At the r2SCAN level, a-Ta3P (remark: a learned potential made the glass; this method failed its lab check) shows a total thermal conductivity (600 K) of 8.59 W/(m K).
According to r2SCAN, a-TaSi (atomic ratio Ta:Si = 74:26) (remark: a learned potential made the glass; this method failed its lab check) has a total thermal conductivity (100 K) of 1.68 W/(m K), a total thermal conductivity (150 K) of 2.35 W/(m K), a total thermal conductivity (200 K) of 3.00 W/(m K), a total thermal conductivity (250 K) of 3.64 W/(m K), a total thermal conductivity (400 K) of 5.58 W/(m K) and a total thermal conductivity (500 K) of 6.91 W/(m K).
According to r2SCAN, a-CuNbNiTiZr (atomic ratio Cu:Nb:Ni:Ti:Zr = 25:18.8:18.8:18.8:18.8) (remark: a learned potential made the glass; this method failed its lab check) has a total thermal conductivity (100 K) of 2.05 W/(m K), a total thermal conductivity (150 K) of 2.91 W/(m K), a total thermal conductivity (200 K) of 3.73 W/(m K), a total thermal conductivity (250 K) of 4.54 W/(m K), a total thermal conductivity (400 K) of 6.95 W/(m K) and a total thermal conductivity (500 K) of 8.56 W/(m K).
According to r2SCAN, a-ZrNbTa (atomic ratio Zr:Nb:Ta = 50:29:21) (remark: a learned potential made the glass; some cells are partly ordered; this method failed its lab check) has a total thermal conductivity (100 K) of 2.33 W/(m K), a total thermal conductivity (150 K) of 3.33 W/(m K), a total thermal conductivity (200 K) of 4.31 W/(m K), a total thermal conductivity (250 K) of 5.28 W/(m K), a total thermal conductivity (400 K) of 8.22 W/(m K) and a total thermal conductivity (500 K) of 10.2 W/(m K).
According to r2SCAN, amorphous W60Si20N20 (remark: a learned potential made the glass; this method failed its lab check) has a total thermal conductivity (100 K) of 1.45 W/(m K), a total thermal conductivity (150 K) of 2.03 W/(m K), a total thermal conductivity (200 K) of 2.58 W/(m K), a total thermal conductivity (250 K) of 3.14 W/(m K), a total thermal conductivity (400 K) of 4.87 W/(m K) and a total thermal conductivity (500 K) of 6.07 W/(m K).
According to r2SCAN, amorphous W77Cu23 (remark: a learned potential made the glass; some cells are partly ordered; this method failed its lab check) has a total thermal conductivity (100 K) of 2.10 W/(m K), a total thermal conductivity (150 K) of 2.99 W/(m K), a total thermal conductivity (200 K) of 3.84 W/(m K), a total thermal conductivity (250 K) of 4.69 W/(m K), a total thermal conductivity (400 K) of 7.22 W/(m K) and a total thermal conductivity (500 K) of 8.93 W/(m K).
According to r2SCAN, amorphous Ca68Zr20B7P5 (remark: a learned potential made the glass; the alloy has partly unmixed; this method failed its lab check) has a total thermal conductivity (600 K) of 10.3 W/(m K).
According to r2SCAN, amorphous Zr70Cu30 (remark: a learned potential made the glass; this method failed its lab check) has a total thermal conductivity (600 K) of 9.97 W/(m K).
According to r2SCAN, a-TiNi (atomic ratio Ti:Ni = 54:46) (remark: a learned potential made the glass; some cells are partly ordered; this method failed its lab check) has a total thermal conductivity (100 K) of 1.77 W/(m K), a total thermal conductivity (150 K) of 2.48 W/(m K), a total thermal conductivity (200 K) of 3.13 W/(m K), a total thermal conductivity (250 K) of 3.75 W/(m K), a total thermal conductivity (400 K) of 5.62 W/(m K) and a total thermal conductivity (500 K) of 6.90 W/(m K).
At the r2SCAN level, a-MoNiP (atomic ratio Mo:Ni:P = 68:18:14) (remark: a learned potential made the glass; this method failed its lab check) shows a total thermal conductivity (100 K) of 2.31 W/(m K), a total thermal conductivity (150 K) of 3.30 W/(m K), a total thermal conductivity (200 K) of 4.24 W/(m K), a total thermal conductivity (250 K) of 5.16 W/(m K), a total thermal conductivity (400 K) of 7.92 W/(m K) and a total thermal conductivity (500 K) of 9.78 W/(m K).
According to r2SCAN, a-ZrSiB (atomic ratio Zr:Si:B = 79:8:13) (remark: a learned potential made the glass; this method failed its lab check) has a total thermal conductivity (600 K) of 9.05 W/(m K).
According to r2SCAN, a-MoB (atomic ratio Mo:B = 62:38) (remark: a learned potential made the glass; this method failed its lab check) has a total thermal conductivity (100 K) of 2.12 W/(m K), a total thermal conductivity (150 K) of 3.04 W/(m K), a total thermal conductivity (200 K) of 3.91 W/(m K), a total thermal conductivity (250 K) of 4.77 W/(m K), a total thermal conductivity (400 K) of 7.36 W/(m K) and a total thermal conductivity (500 K) of 9.13 W/(m K).